Computed values

Calculations on Pb2SSe in P4/nmm with optB86b-vdW (remark: doubtful: it includes the strain energy of another functional's geometry) yield a formation energy per atom of -0.61 eV/atom.
Calculations on Hf3ZrO8 in P-42m (-3% uniaxial strain along [001]) with DFT-PBEsol yield an εs of 49.1.
Calculations on Ge2SnTiO6 in R3m with DFT-PBEsol yield a mean atomic volume of 12.8 Å³ per atom.
With DFT-PBEsol, we obtain for the silver lithium oxide AgLiO in Pmmm (at 2.5 GPa) an electronic DOS in a window of about ±0.4 eV centered on the Fermi energy of 0.128 states/eV per atom.